Compound & Space group & Theory & Remark & Computed band-gap energy [eV] & measured \\
\hline
ZrMo$_{2}$O$_{8}$ & C2/m & HSE06 & - & 4.23 & - \\
BaMgHgSb2 & Pnma & HSE06+D3 & - & 0.35 & - \\
K$_{3}$Bi$_{2}$InS$_{6}$ & R3m & HSE06 & - & 0.70 & - \\
WO$_{3}$ & Pbcm & HSE06 & - & 2.70 & WO3 (P21/c): band gap = 2.76 eV \\
TeSe$_{3}$ & P3$_{1}$21 & HSE06 with spin-orbit coupling & - & 1.52 & - \\
BiSn$_{4}$PTe$_{4}$ & Pnma & HSE06 & - & 0.31 & - \\
BeZnSnGeP4 & I-4 & HSE06 & - & 1.85 & - \\
LaPa$_{7}$O$_{19}$ & R3m & HSE06 & - & 3.39 & - \\
CdIn$_{2}$Sn & P4/mmm & r2SCAN & - & 0.00 & - \\
Ga$_{2}$Se$_{3}$ & P3$_{1}$ & HSE06 & - & 1.96 & Ga2Se3 (β, Cc): band gap = 2.04 eV (77 K, indirect, electroabsorption) \\
Li$_{2}$MgSc$_{4}$Ge$_{2}$Si$_{6}$O$_{24}$ & P$\bar{1}$ & PBE0 & - & 7.10 & - \\
PtSe & P42/mmc & HSE06 & - & 0.99 & - \\
A-type Dy$_{2}$O$_{3}$ & - & r2SCAN & 4f levels left out & 4.71 & Dy2O3 (Ia-3): band gap = 4.9 eV \\
BOF & Pca2$_{1}$ & QSGW & - & 15.01 & - \\
Ru2TiSn & P63/mmc & HSE06 & - & 0.00 & - \\
ZnBeMn$_{2}$Ga$_{4}$Mo$_{3}$O$_{16}$ & P3m1 & HSE06 & - & 2.31 & - \\
Ce$_{2}$CdN$_{2}$Se$_{2}$ & P4$_{2}$/nmc & HSE06 & - & 1.95 & - \\
CaPbSnTe$_{3}$ & Imm2 & HSE06 & - & 1.26 & - \\
CaDy2Ta2WN6 & C2221 & HSE06 & 4f levels left out & 0.58 & - \\
CsScIBr$_{3}$ & P2$_{1}$/c & HSE06 & - & 4.18 & - \\
FeW$_{6}$O$_{12}$ & R3 & HSE06 & - & 1.63 & - \\
Ca$_{2}$Ga$_{2}$TeO$_{8}$ & C2/m & HSE06 & - & 4.21 & - \\
Sr$_{2}$OBr$_{2}$ & Ibam & HSE06 & - & 4.76 & - \\
LaGaGeO$_{5}$ & C2/c & r2SCAN & - & 4.01 & - \\
Gd3AsO3 & C2/m & HSE06 & - & 1.83 & - \\
Sr5Al2Sb6 & Pbam & HSE06 & - & 0.59 & - \\
GeTe$_{2}$ & Ibam & HSE06 & - & 0.00 & GeTe2 (phase not stated): optical gap = 0.7 eV (film, crystallised by annealing at 200 C, 100 nm thick, Tauc plot) \\
Be2Zn7As6 & P-1 & HSE06 & - & 0.99 & - \\
MgNb$_{2}$O$_{4}$ & Pmma & HSE06 & - & 2.00 & - \\
Rb$_{2}$Si$_{2}$O$_{5}$ & C2/c & HSE06 & - & 6.42 & - \\
MgHfWO$_{6}$ & R3 & HSE06 & - & 4.84 & - \\
GaO(NO$_{3}$) & Pca2$_{1}$ & HSE06 & - & 4.83 & - \\